First-principles data

## the gas-phase dissociative electron attachment e⁻ + GeHMe3 → GeMe3⁻ + H
PBE0-D3(BJ)//ωB97X-D3(BJ) results
remark: not checked against measurements
thermochemical threshold energy at 0 K: 2.39 eV

## CO adsorbed on fluorinated monoclinic HfO2(-111), with 18.3 F per nm², coverage 0.76 per nm², intact
rev-vdW-DF2//r2SCAN+rVV10 results
remark: not checked against measurements; the surface is metastable, as it has a lower form
adsorption energy (negative if bound): -0.28 eV

## reaction Ta((CH3)3CN)(N(CH3)2)3* → Ta(N(CH3)2)3* + (CH3)3CN* on Al-terminated Al3Ta(110)
RPBE//rev-vdW-DF2 results
energy of the transition state relative to the gas-phase reactant: 1.91 eV

## CH<sub>3</sub>N(CH<sub>2</sub>)NH<sub>2</sub> on the (111) surface of rhodium
optB88-vdW//rev-vdW-DF2 results
remark: the same calculation in rev-vdW-DF2 missed its lab check
formation energy (against CH4(g), NH3(g) and H2(g)): 1.94 eV

## gaseous SnMe(vinyl), name: methyl(vinyl)tin
ωB97M-V//ωB97X-D3(BJ) results
Sn 5p share of the extra electron's orbital in the relaxed anion: 88 %
C 2p share of the extra electron's orbital in the relaxed anion: 10 %
root-mean-square radius of the extra electron's orbital in the relaxed anion: 2.3 Å

## gaseous LaCl3(OH2), name: aquatrichlorolanthanum
binary-encounter-Bethe (BEB) theory on Hartree-Fock orbitals with an ωB97M-V threshold results
remark: not checked against measurements; Hartree-Fock's electronic state may differ from DFT's
peak total electron-impact ionization cross section: 16.6 Å²
electron energy at the peak of the ionization cross section: 71 eV

## adlayer of Cp on Si-terminated tetragonal WSi2(112), slab area 1.66 × 10⁻¹⁴ cm² per cell
rev-vdW-DF2 results
remark: not checked against measurements
mean formation energy per adsorbate (4.2 per nm², against CH4(g) and H2(g)): 5.24 eV
mean formation energy per adsorbate (4.8 per nm², against CH4(g) and H2(g)): 5.39 eV

## the gas-phase dissociative electron attachment e⁻ + NEt3 → NEt2 + C2H5⁻, parent molecule: triethylamine
CCSD(T)//ωB97X-D3(BJ) results
remark: not checked against measurements
thermochemical threshold energy at 0 K: 3.41 eV

## CaZnSi (space group P6<sub>3</sub>/mmc), after r2SCAN structural relaxation
HSE06 + Boltzmann transport with a constant mean free path results
remark: the same calculation in r2SCAN missed its lab check; its Fermi surface is small, so slight doping could change this greatly; the mean Hall coefficient's sign depends on the scattering that is assumed
ordinary weak-field Hall coefficient at 295 K (negative if electron-like) (field along a): -145 ×10⁻¹⁰ m³/C
ordinary weak-field Hall coefficient at 295 K (negative if electron-like) (field along c): 132 ×10⁻¹⁰ m³/C
ordinary weak-field Hall coefficient at 295 K (negative if electron-like) (averaged over directions): -52.4 ×10⁻¹⁰ m³/C

## the aqueous cleavage of the Sn-O bond of Sn(OH)3-OGa(OH)2(H2O) (a cluster model of an oxide of In, Ga, Zn or Sn, such as IGZO or ITO) by HF with H3O⁺, 3 further explicit waters, etchant at 1 mol/L, its parts already together, a path on which the metal first binds the new group
LC-ωPBE-D3(BJ)/SMD//B3LYP-D4 results
remark: this method missed its lab check; the metal has fewer neighbors than in many solids, so may react far more easily than its film; the metal may hold too few waters; ωB97M-V's barriers on metals are below measured ones; forms with a further bridge, which can be much lower, were left out
Gibbs energy barrier at 25 °C (largest rise from the reactants or any minimum reached first): 55.5 kJ/mol
log10 of the Eyring rate per bond in s⁻¹ (25 °C, 1 mol/L of preassociated etchant): 3.1

## amorphous indium gallium zinc oxide with an atomic ratio of In:Ga:Zn = 5:1:6, O atom (bonded to 3 In and 1 Ga; to 2 In and 1 Ga without the defect; 3.46 Å from the defect) at interstitial H (charge +1; as a hydroxyl; nearest metals Zn at 2.5 Å, In at 2.5 Å, Ga at 2.6 Å, Zn at 2.7 Å and Zn at 3.0 Å)
LAK on r2SCAN geometries results
remark: such values missed their lab check; a learned potential made the glass; includes a lasting rearrangement of the glass
quadrupole coupling C_Q of ¹⁷O: -3.53 MHz

## wurtzite Al<sub>0.75</sub>Sc<sub>0.25</sub>N with 8.33% Y on the cation sublattice, (0001) film, +3% biaxial strain, one Al<sub>32</sub>Sc<sub>12</sub>Y<sub>4</sub>N<sub>48</sub> SQS
r2SCAN+rVV10 results
mean Born effective charge of Al (perpendicular to c): 2.64 e
mean Born effective charge of Al (along c): 2.82 e
mean Born effective charge of Y (perpendicular to c): 3.16 e
mean Born effective charge of Y (along c): 3.46 e
mean Born effective charge of Sc (perpendicular to c): 2.97 e
mean Born effective charge of Sc (along c): 3.41 e